optB88-vdW//rev-vdW-DF2 gives SiH4* → SiH3* + H* on acac-precovered Mo(110) (1.7 acac/nm²) (1.75 nm² cell, acac: acetylacetonate) (remark: not checked against measurements; the layer rearranges into a higher form than its reference, and a lower one may exist; an adsorbed state may be short-lived; it may split as it lands; the search may have missed a lower arrangement of the layer) a ΔE of reaction with adsorbates at infinite separation of -0.71 eV.